Calculated properties

zirconium titanium chromium nitride (Zr2Ti2Cr3N7) (#160) / PET-OMat-S (machine-learned potential) / bulk modulus B0: 223 GPa
RbInS2 (R-3m), on the lattice of RbRhS2 / PET-OMat-S (machine-learned potential) / bulk modulus B0: 99 GPa
indium manganese vanadium fluoride (InMnVF6) (#149) / PBEsol / largest atomic spin magnetic moment: 4.524 μB
rubidium silver nickel fluoride (Rb2AgNiF6) (#225) / MS1 / magnetic moment per atom: 0.10 μ_B/atom
MnS2 (manganese disulfide) (#186), under biaxial strain of -2.4% in the (0001) plane / optPBE-vdW / magnetic moment per atom: 0.94 μ_B/atom
HfSnPt2S8 (C2/m), C2/m order with 33% unlike pairs / PBEsol / heat of formation: -0.70 eV atom⁻¹
intermetallic HfIrNi (#63) / PBEsol+DMFT / largest local d moment surviving at long times in the paramagnet: 0.102 μB / max. d-shell μ_inst: 1.038 μB / quasiparticle mass enhancement: 1.258
intermetallic MoRh5 (#65) / PBEsol / bulk modulus B0: 295 GPa